Simulation summary

Formula & Symmetry & Case & Theory & Electronic DOS in a window of about ±0.2 eV centered on the Fermi energy [states/eV per atom] & Spin polarization around the Fermi energy [%] & Largest local magnetic moment (spin contribution) [μB] \\
\hline
MnWF₆ & No. 148 & -1.6% (0001) biaxial strain & PW91 & 0.841 & -100 & 4.564 \\